Calculated properties

aqueous [Hg(C2H4NO2)(OH)], T-shaped, singlet, ligand bound by 1 amine N and 1 carboxyl O; ligand, in any protonation state: glycinate
functional: B3LYP-D4/C-PCM with 12 explicit outer waters
dav(Hg–N_amine): 2.114 angstrom
mean Hg–O_carboxyl distance: 2.574 angstrom
average Hg–OH bond length: 2.025 angstrom
number of hydrogen bonds donated to outer-sphere water molecules: 3
total number of HBs accepted from the outer solvating waters: 5